{"formula": "AgCuZnSiTe4", "sg": "I-4", "case": "(110) surface", "xc": "DFT-r2SCAN", "r2SCAN-calculated energy of nondissociative adsorption of H2 [eV]": -0.07}
{"formula": "BiNaSeS", "sg": "C2/m, no. 12", "xc": "DFT-HSE06", "calculated E_g [eV]": 1.1}
{"formula": "AlCdSbS", "sg": "Pca21, no. 29", "xc": "DFT-r2SCAN", "shear modulus μ [GPa]": 24, "Young's modulus (Y) [GPa]": 63}
{"formula": "PbZrO4", "sg": "I41/a", "case": "(101) surface", "xc": "DFT-r2SCAN", "surface energy per unit area [J/m²]": 1.1}
{"formula": "Au2Ag7", "sg": "P-31m, no. 162", "xc": "DFT-r2SCAN", "shear modulus μ [GPa]": 29, "Young's modulus (Y) [GPa]": 81}
{"formula": "SrSi6N8 (1 1 0)", "sg": "Imm2, no. 44", "case": "atoms: as cut", "xc": "DFT-r2SCAN", "ionization potential (semilocal DFT) [eV]": 3.35, "CBM depth below vacuum (semi-local functional) [eV]": -0.36}
{"formula": "Ba2Sb2O7", "sg": "Imma, no. 74", "xc": "DFT-r2SCAN", "net magnetization [μB/atom]": 0.0}
{"formula": "BiScO3", "sg": "C2/c", "xc": "G0W0 with spin-orbit coupling", "calculated E_g [eV]": 3.9}
{"formula": "Zn2SiO4-IV", "case": "N interstitial defect", "xc": "the study of a defect (r2SCAN, against HSE06's band edges)", "defect formation enthalpy at mid-gap E_F under the growth conditions most favourable to the defect [eV]": 4.93, "formation energy of the interstitial with the Fermi level at midgap, referenced to the pure element [eV]": 3.90}
{"formula": "Ca7AuSn16O32", "sg": "Cm", "xc": "DFT-r2SCAN", "heat of formation [eV atom⁻¹]": -2.0}
{"formula": "WNiO4", "sg": "P2/c, no. 13", "xc": "r2SCAN+rVV10", "shear modulus μ [GPa]": 78, "Young's modulus (Y) [GPa]": 204}
{"formula": "FeB-type HfB", "sg": "Pnma", "case": "(101) surface", "xc": "DFT-r2SCAN", "surface energy per unit area [J/m²]": 2.6}
{"formula": "PdNi2", "sg": "I4/mmm, no. 139", "case": "double counting: fixed, kelvin: 600", "xc": "r2SCAN+DMFT at 600 K with a fixed double counting", "magnetic-ion share of the DMFT DOS at the gap edge where that share is smaller (0 if gapless or if a wide band sets the gap) [%]": 0.00}
{"formula": "BeGeSb2", "sg": "I-42d", "case": "interstitial Cu", "xc": "the study of a defect (r2SCAN+rVV10, against HSE06's band edges)", "defect formation enthalpy at mid-gap E_F under the growth conditions most favourable to the defect [eV]": 1.89, "formation energy of the interstitial with the Fermi level at midgap, referenced to the pure element [eV]": 1.43}
{"formula": "Sn12HfBa3O16", "sg": "Pm, no. 6", "xc": "DFT-r2SCAN", "heat of formation [eV atom⁻¹]": -1.7}
{"formula": "RhNiSb6 (1 1 0)", "sg": "C2/m, no. 12", "case": "sites: 1", "xc": "RPA, on RPBE's structures", "E_ads(H) from the RPA [eV]": -0.06, "E_ads(S) from the RPA [eV]": -0.55, "adsorption energy difference (H minus S) in the random phase approximation [eV]": 0.49}